Cu2Ga2SeS3(101) (#5) / DFT-r2SCAN / E_surf 0.56 J m-2
Ag2S3 (Fdd2) / DD-r2SCANH with spin-orbit coupling / calculated E_gap 1.88 eV
Mg3C4H4Cl6 (#2) / r2SCAN+rVV10 / total magnetic moment per atom 0.00 μ_B/atom
GdAgHg6Cd4Te4Se8(210) (#1) / r2SCAN+rVV10 / E_surf 0.32 J m-2
TaMoC (#157) / DFT-r2SCAN / D_calc 12.24 g/cm3 / decomposition energy ΔE_d (compound minus competing phases) 46 meV/atom / cohesive energy E_c 7.49 eV per atom / DOS(E_F) 0.39 per eV per atom
ScGa3 (I4/mmm) / DFT-r2SCAN / rigidity modulus 59 GPa / E 143 GPa
LuYO3 (#185) / DFT-r2SCAN / total magnetic moment per atom 0.00 μ_B/atom
GeSi2N4 (P21/m) / the RPA on the volume (on r2SCAN's orbitals) / RPA equilibrium volume 11.03 A^3/atom